Calculated properties

BEEF-vdW gives PtZrS$_3$Se (space group Cm) (remark: doubtful: it relaxed to a cell whose proportions differ from the given one's by over 8%) a cell volume per atom of 24.0 A^3/atom.

HSE03 predicts that NbZr3CN3 (space group Pmm2) has a calculated energy gap of 0.00 eV.